DFT results

ordered Sc$_{0.6}$Ga$_{0.4}$N(010) surface [Immm], 4.4 Å thick film by HSE06 hybrid DFT -> ionisation energy 4.59 eV
GaAl$_{2}$B$_{2}$N$_{5}$(010) surface [Imm2], 21.4 Å thick film by r2SCAN meta-GGA -> ionisation energy 4.27 eV